Calculated properties

monoclinic HfO2 (P21/c), Mn on Hf's site, charge -1, spin 2, about C1 symmetry, nucleus: O with 1 Mn at 1.88 Å and 2 Hf at 2.05 to 2.12 Å, 1.88 Å from the atom with the most spin; HSE06 hybrid DFT; ¹⁷O A-tensor eigenvalue of smallest magnitude: -0.33 MHz; ¹⁷O HFC principal value A_ii (second largest in magnitude): -1.19 MHz; ¹⁷O A-tensor eigenvalue of largest magnitude: 6.25 MHz; core-polarization contribution to the ¹⁷O isotropic hyperfine coupling constant: -0.42 MHz
α-quartz O₂Si, interstitial Pt (Ptᵢ), charge +1, spin 1/2, about C2 symmetry, nucleus: O with 2 Si at 1.67 Å and 1 Pt at 2.05 Å, 2.05 Å from the atom with the most spin, mean of 2 alike; HSE06 hybrid DFT; ¹⁷O A-tensor eigenvalue of smallest magnitude: -3.63 MHz; ¹⁷O HFC principal value A_ii (second largest in magnitude): -3.74 MHz; ¹⁷O A-tensor eigenvalue of largest magnitude: -12.5 MHz; core-polarization contribution to the ¹⁷O isotropic hyperfine coupling constant: 1.47 MHz